| Compound | Symmetry | System | Method | Remark | Result |
|---|---|---|---|---|---|
| non-crystalline Sc2O3 | - | one He atom, at one cell's bottleneck, in a ring of 3 Sc and 3 O atoms, centred 1.82 Å from the nearest atom of the undisturbed glass, closest contact He to Sc 1.92 Å | rev-vdW-DF2 on r²SCAN+rVV10 geometries | not checked against measurements; a learned potential made the glass | permeation energy barrier ΔE_perm (top of the easiest pathway through the glass, with the free gas as zero) 1.76 eV; migration barrier from the lowest-energy site to the highest saddle point on the most favorable path through the glass 1.48 eV |
| a 2-atom Sn cluster on β-Si3N4(10-10) with 4.5 NH2 and 4.5 NH per nm² | - | lowest heaped or upright form | r²SCAN+rVV10 | may include a change of the surface itself | shortest intracluster Sn–Sn distance 2.87 angstrom; distance to the nearest surface N atom 2.37 angstrom; net atomic charge summed over the cluster, Bader method -0.08 e; sum of the Hirshfeld spin moments of the cluster atoms 1.7 Bohr magnetons; cluster–substrate binding energy excluding the relaxation of the detached cluster (positive = bound) 1.08 eV |
| amorphous In-Ga oxide (In:Ga = 1:1) | - | In atom (bonded to 5 O; 3.74 Å from the defect) at an O vacancy with one H 3.4 Å away (charge -1; as H on metal; the missing O was bonded to 3 In and 1 Ga; the metals nearest to the vacant site are In at 1.5 Å, In at 2.0 Å, Ga at 2.2 Å, In at 3.3 Å and Ga at 3.6 Å) | r2SCAN | not checked against measurements; a learned potential made the glass; metals trap two of the electrons, and in HSE06 such forms are almost never as stable as charge +1; without the cell's charged background, about 0.2 eV higher per unit of positive charge; with the core hole its sign may differ | initial-state In 1s core-level shift (CLS) from the mean In binding energy in the defect-free film 0.14 eV; defect-induced initial-state shift in the In 1s binding energy of the same atom 0.06 eV |
| otherwise H-covered diamond(110) | - | reaction NH2* → NH* + H* (decomposition of an adsorbed fragment; the group's H moves to a surface C atom that is bonded to its site) at two bonded surface atoms (C-NH2 and bare C), 1.07 nm² cell | HSE06-D3(BJ)//r²SCAN+rVV10 with a CCSD(T) cluster correction | not checked against measurements | ΔE -0.05 eV |
| O dangling bond (backed by one Al and one H) near the interface of amorphous Al2O3 on monolayer WSe2 | - | 0.9 Å into the amorphous Al2O3 from interface 2, total charge 0, reaction: O-H + H′2 → O-H′ + HH′ | HISS | one path at one site in one model; an end point may not be fully relaxed; more than one step, with one saddle converged; not checked against measurements | forward reaction barrier 1.79 eV; E_a,rev 1.79 eV |
| dehydrated a-SiO2 surface carrying free OH groups (1.4 per nm²) alongside strained, exposed Si atoms | - | C atom (in C4H8O; bonded to 2 H and 2 C; one of 2 alike) of reacted butanal (inserted into a surface Si-O bond), coverage 0.69 per nm² | r²SCAN ΔSCF on r²SCAN+rVV10 geometries | not checked against measurements; one small patch, and a learned potential made the glass; the surface is metastable, as it has a lower form; other products may be lower | core-level C 1s binding-energy shift (relative to C bonded to 2 H and 2 C in gaseous butanal, a mean over 2 such atoms) -0.71 eV; initial-state part of the C 1s shift (relative to C bonded to 2 H and 2 C in gaseous butanal, a mean over 2 such atoms) 0.11 eV; final-state (screening) part of the C 1s shift (relative to C bonded to 2 H and 2 C in gaseous butanal, a mean over 2 such atoms) -0.82 eV |
| 2H-molybdenum diselenide | - | Pb substituting for Mo, in the growth that favours it most, with chemical potentials relative to the elements of -1.33 eV for Pb and -2.27 eV for Mo | r²SCAN+rVV10 with HSE06 band edges | the defect may not keep this charge in a larger cell; not checked against measurements | formation energy at the VBM for charge state +2 4.71 eV; formation energy at the VBM for charge state -3 7.66 eV; formation energy at the VBM for charge state -4 9.42 eV |
| Al3Ni2 | P-3m1, #164 | bound He–vacancy pair, with the vacancy on the Al site,, the lowest of the inequivalent Al sites, He next to 5 Ni and 3 Al | PBEsol on rescaled r²SCAN geometries | not checked against measurements; a lower form may have been missed; includes the vacancy's move to another kind of site | ZPE-uncorrected E_bind(He_i–vacancy) with attraction taken as positive 0.05 eV; vacancy trap binding energy for the helium interstitial (attraction positive, r2SCAN ZPVE included) 0.09 eV |
| boron nitride | F-43m, #216 | Mg substituting for B adjacent to the N vacancy, in its lowest form at each charge | DD-r²SCAN | not checked against measurements | donor level (+/0) above E_v 1.45 eV; pressure coefficient of the energy separation from the VBM up to the (+1/0) level -12 meV/GPa; pressure coefficient of E_C − ε(+1/0) 15 meV/GPa |
| reactant complex of the gas-phase ligand exchange PtH(MeCp)(CH3)2 + BH3 → PtH2(MeCp)(CH3) + BH2CH3 | - | singlet | ωB97M-V//ωB97X-D3(BJ) | not checked against measurements | H(298 K) − ΣH(free reactants, 298 K) -40.6 kJ mol⁻¹ |
| product adduct in the gas-phase ligand-exchange reaction of WH2(O)F2 with AlH3 to give WH3(O)F and AlH2F | - | singlet | ωB97X-V | - | overall charge on the first reactant's atoms by Hirshfeld (stockholder) partitioning -0.28 e |
| non-crystalline InGaZnO4 with OH, rearranged, then with added HF at an areal density of 5.2 nm⁻² | - | recoil ejection of Zn(OH2) from the surface, kick along the outward normal to the group Zn(OH2) as a whole, which has 2 Zn-O and 2 Zn-F bonds to the surface and whose Zn lies 2.09 Å below the highest atom, 1.16 nm² cell at 0 K | r2SCAN | a learned potential made the glass | mean Bader charge on the bonded F neighbors before the kick -0.79 e; mean Bader charge on the bonded O neighbors before the kick -1.27 e |
| SrO-terminated (001) surface of tetragonal SrTiO3, bare before adsorbing 5.0 HF per nm² | - | 1.21 nm² cell | r²SCAN+rVV10 | a rebuilt layer, which a real surface needn't reach; from a provisional projection | initial-state average ICOHP of the back bonds to O left unbroken, for surface Sr that gains 2 added F neighbours -0.63 eV; avg. ICOHP (Sr–O back bonds, intact), after modification, surface Sr bound to 2 added F -0.49 eV |
| alpha-Al2O3 | R-3c | Ge on Al's site next to Mg on Al's site, charge +1, spin 1/2, about C1 symmetry, nucleus: Al with 6 O at 1.83 to 2.01 Å, 1.85 Å from the atom with the most spin | HSE06 | HSE06, which gave the structure, may spread the hole too far; the isotropic part lacks core polarization | principal ²⁷Al hyperfine coupling of smallest magnitude -20.0 MHz; intermediate-magnitude principal value of the ²⁷Al hyperfine tensor -22.7 MHz; principal ²⁷Al hyperfine coupling of largest magnitude -23.3 MHz |
| SiH2Cl2 on the clean (001) surface of tetragonal β-Mo2N-type W2N | - | coverage 0.68 per nm², intact | r²SCAN+rVV10 | the surface is metastable, as it has a lower form; at best metastable, as a reacted form is lower in r2SCAN+rVV10 | shortest Cl(adsorbate)-W(surface) bond length 2.65 angstrom; largest adsorption-induced change in Si-Cl bond length 0.035 angstrom; largest adsorption-induced change in Si-H bond length 0.004 angstrom |
| adsorbate-free β-phase Ga2O3(010) | - | ordered monolayer of the alcohol C4H10O (R-OH → RO* + H*, R = butyl, H* on a surface anion), 4.37 molecules per nm², 3 per cell | r²SCAN+rVV10 on rev-vdW-DF2 geometries | this kind of calculation missed its lab check; such changes were mostly too negative; includes a rearrangement of the surface | work function shift relative to the uncoated surface, from the vacuum potential step in the absence of band bending -1.23 eV |